DFT results

## Ag7Al2 (P-3m1)
r²SCAN results
E_f: -0.01 eV atom⁻¹

## TaMo (Fd-3m)
DFT-LDA results
VRH Poisson's ratio: 0.360
vL (polycrystal): 5.040 km/s
polycrystalline transverse sound velocity: 2.355 km/s
ΘD (elastic): 312.9 K